We ran DFT (r2SCAN) on SrHgSiTe4 (I222) and found that its E_f is -0.7 eV/atom.

When AlCa3Cu3Zn (#36) is calculated with DFT (r2SCAN), the E_f is -0.2 eV/atom.

When Cu4Mn3O8 (#10) is calculated with DFT-PBEsol, the E_f is -1.2 eV/atom.

We ran DFT (r2SCAN) on EuH3Ni5 (#183) and found that its E_f is -0.1 eV/atom.

We ran DFT (r2SCAN) on AlF6Lu (#65) and found that its E_f is -4.1 eV/atom.

When La2GaI2 (P-3m1) is calculated with vdW-DF-cx, the E_f is -1.1 eV/atom.

When GdIr4Ni (#187) is calculated with DFT (r2SCAN), the E_f is -0.4 eV/atom.

We ran r²SCANh on CuDyOSe (#129) and found that its E_f is -2.3 eV/atom.

When BaO8P2Si (#12) is calculated with hybrid DFT (HSE06), the E_f is -2.7 eV/atom.

When BCdRh3 (#221) is calculated with DFT-PBE, the E_f is -0.2 eV/atom.

We ran DFT-PBE on tetragonal dichromium boride and found that its E_f is -0.4 eV/atom.

When alpha-mercuric iodide is calculated with vdW-DF3-opt2, the E_f is -0.2 eV/atom. As measured, it has a formation enthalpy of -25.2 kcal/mol, or -0.364 eV/atom (α, 298 K).

We ran DFT (r2SCAN) on CaH5RhSr (#129) and found that its E_f is -0.7 eV/atom.

We ran DFT (r2SCAN) on CrCu2O5 (#88) and found that its E_f is -1.2 eV/atom.

When Li3O9Ti4 (#38) is calculated with DFT-PBEsol, the E_f is -2.8 eV/atom.

We ran r²SCAN+rVV10 on ClP8 (#12) and found that its E_f is -0.1 eV/atom.